Simulation summary

According to r2SCAN, ScCuSi (Pnma) has a ρ of 4.87 g/cm3, an energy relative to competing phases of -42 meV/atom, a cohesive energy of 4.89 eV/atom and a total density of states (TDOS) at E<sub>F</sub> of 0.30 per eV per atom. Experiment gives it a density of 4.81 g/cm³ (TiNiSi type, X-ray density, X-ray diffraction). According to r2SCAN, CoSc<sub>2</sub> (I4/mmm) (nonmagnetic calculation) has a ρ of 4.40 g/cm3 and a total density of states (TDOS) at E<sub>F</sub> of 1.034 per eV per atom. At the r2SCAN level, VFeSi (Ima2) (no spin) shows a ρ of 6.35 g/cm3, a cohesive energy of 4.99 eV/atom and a total density of states (TDOS) at E<sub>F</sub> of 1.134 per eV per atom. According to r2SCAN, CaF2-type FeSi<sub>2</sub> has a ρ of 4.80 g/cm3, an energy relative to competing phases of 205 meV/atom, a cohesive energy of 4.75 eV/atom and a total density of states (TDOS) at E<sub>F</sub> of 0.76 per eV per atom. Experiment gives FeSi2 (β, orthorhombic, Cmce) a density of 4.93 g/cm³ (X-ray). At the PBEsol level, VNb<sub>2</sub>C<sub>2</sub> (C2/m) shows a ρ of 7.24 g/cm3, an energy relative to competing phases of 43 meV/atom and a total density of states (TDOS) at E<sub>F</sub> of 0.46 per eV per atom. At the r2SCAN level, Ti<sub>16</sub>O (P-3m1) (nonmagnetic calculation) shows a ρ of 4.64 g/cm3, a cohesive energy of 4.92 eV/atom and a total density of states (TDOS) at E<sub>F</sub> of 0.777 per eV per atom. At the r2SCAN level, SnPdMg (F-43m) shows a ρ of 6.63 g/cm3, an energy relative to competing phases of -6 meV/atom, a cohesive energy of 3.57 eV/atom and a total density of states (TDOS) at E<sub>F</sub> of 0.42 per eV per atom. At the r²SCAN+rVV10 level, Nb<sub>2</sub>BaRb<sub>2</sub>O<sub>7</sub> (I4/mmm) shows a ρ of 5.50 g/cm3, an energy relative to competing phases of -44 meV/atom and a cohesive energy of 6.01 eV/atom. According to r2SCAN, SrNb8O14 (Pbam) has a ρ of 6.19 g/cm3, an energy relative to competing phases of -29 meV/atom and a cohesive energy of 6.81 eV/atom. At the r2SCAN level, Hg<sub>3</sub>Pd<sub>2</sub>Tm<sub>3</sub> (P-62m) shows a ρ of 12.62 g/cm3, an energy relative to competing phases of -26 meV/atom and a total density of states (TDOS) at E<sub>F</sub> of 0.53 per eV per atom. According to MS2, B2 ZnY has a ρ of 5.74 g/cm3 and a total density of states (TDOS) at E<sub>F</sub> of 1.15 per eV per atom. At the r2SCAN level, CeCu6Si2 (P4/mmm) shows a ρ of 7.49 g/cm3, an energy relative to competing phases of 49 meV/atom, a cohesive energy of 4.37 eV/atom and a total density of states (TDOS) at E<sub>F</sub> of 0.51 per eV per atom. According to r2SCAN, NbLaSi<sub>3</sub> (P6<sub>3</sub>/mmc) has a ρ of 5.37 g/cm3, an energy relative to competing phases of 7 meV/atom, a cohesive energy of 5.55 eV/atom and a total density of states (TDOS) at E<sub>F</sub> of 0.51 per eV per atom. According to r2SCAN, Zr<sub>5</sub>N<sub>4</sub> (I4/m) (nonmagnetic calculation) has a ρ of 7.02 g/cm3, a cohesive energy of 7.05 eV/atom and a total density of states (TDOS) at E<sub>F</sub> of 0.514 per eV per atom. According to r2SCAN, HfCs<sub>2</sub>As<sub>2</sub>O<sub>8</sub> (Pnma) has a ρ of 4.33 g/cm3, an energy relative to competing phases of 94 meV/atom and a cohesive energy of 4.88 eV/atom. At the r²SCAN+rVV10 level, WBiSbO<sub>6</sub> (C2) shows a ρ of 8.29 g/cm3, an energy relative to competing phases of 14 meV/atom and a cohesive energy of 5.27 eV/atom. According to PBEsol, TlZr<sub>4</sub>C<sub>3</sub> (P6<sub>3</sub>/mmc) has a ρ of 8.16 g/cm3, an energy relative to competing phases of 3 meV/atom and a total density of states (TDOS) at E<sub>F</sub> of 0.25 per eV per atom. According to r2SCAN, Al<sub>4</sub>Fe<sub>3</sub>Mn (P4/mmm) has a ρ of 5.25 g/cm3, an energy relative to competing phases of -9 meV/atom, a cohesive energy of 4.23 eV/atom and a total density of states (TDOS) at E<sub>F</sub> of 0.36 per eV per atom. At the r2SCAN level, Ag<sub>4</sub>MgLa (Cmmm) shows a ρ of 7.64 g/cm3, an energy relative to competing phases of 36 meV/atom, a cohesive energy of 3.08 eV/atom and a total density of states (TDOS) at E<sub>F</sub> of 0.59 per eV per atom. At the r2SCAN level, perovskite VCdO<sub>3</sub> shows a ρ of 6.65 g/cm3, an energy relative to competing phases of 44 meV/atom, a cohesive energy of 4.94 eV/atom and a total density of states (TDOS) at E<sub>F</sub> of 0.26 per eV per atom. At the r2SCAN level, NbSiO<sub>4</sub> (Pmmn) shows a ρ of 4.43 g/cm3, an energy relative to competing phases of 90 meV/atom and a cohesive energy of 6.56 eV/atom. According to r2SCAN, Ag<sub>2</sub>SrGeS<sub>4</sub> (I222) has a ρ of 4.63 g/cm3, an energy relative to competing phases of -23 meV/atom and a cohesive energy of 3.79 eV/atom. Experiment gives Ag2SrGeS4 (tetragonal, I-42m) a density of 4.688 g/cm³ (calculated from X-ray cell). According to r2SCAN, Ta<sub>3</sub>NdO<sub>9</sub> (P2<sub>1</sub>/m) has a ρ of 8.24 g/cm3 and an energy relative to competing phases of -5 meV/atom. At the r2SCAN level, Hf4ZrC4 (I4/m) shows a ρ of 11.21 g/cm3, an energy relative to competing phases of 28 meV/atom, a cohesive energy of 7.83 eV/atom and a total density of states (TDOS) at E<sub>F</sub> of 0.21 per eV per atom.